Computed values

r2SCAN run on ordered PtGa₀.₂₅Al₀.₇₅ [P4/mmm] finished: density = 13.33 g/cc, mean distance to the closest neighbouring atom = 2.656 Å, lattice parameter a = 4.330 Å, length of lattice vector c = 6.188 Å, ⟨dNN⟩ (Pt site, 8-fold coordination) = 2.661 Å
r2SCAN+D4 run on InBiSb₂O₆ [Pc] (remark: doubtful: it includes the strain energy of another functional's geometry) finished: enthalpy of mixing ΔH_mix from the Pna21 end members BiSbO₃ and InSbO₃ = 25.75 meV atom⁻¹
mBEEF run on TiAu4 [I4/m], +2.4% biaxial strain in the (110) plane finished: total energy per atom referenced to zero strain = 10.86 meV atom⁻¹, mean in-plane stress (negative in compression) = 4.167 GPa
r2SCAN run on beryllium zinc selenide BeZn₃Se₄ [P3m1] finished: lowest ω_opt(Γ) (< 0 if imaginary) = 46.73 cm-1, isotropic average of the lattice thermal conductivity tensor at 300 K = 14.51 W/(m·K), phonon thermal conductivity perpendicular to the c-axis at 300 K = 15.54 W/(m·K), c-axis phonon thermal conductivity κph at T = 300 K = 12.44 W/(m·K), mean κ_lat of the monoisotopic crystal at T = 300 K = 15.22 W/(m·K)